formula, system, theory, remark, average clamped static dielectric constant, lowest principal clamped static permittivity ε^S, "median principal value of the static relative permittivity tensor, constant strain", "maximum principal static dielectric constant, strain-clamped"
cation–anion co-doped tetragonal HfO2 (P42/nmc) with La on 6.25% of cation sites and F on 3.12% of anion sites, "cell and ions relaxed to zero stress, single Hf30La2O62F2 SQS cell", PBEsol, "the same calculation in r2SCAN+rVV10 missed its lab check; the tetragonal cell is distorted, and is tetragonal only on average; linear only in small fields; functionals disagree widely", 34.4, 19.4, 36.6, 47.1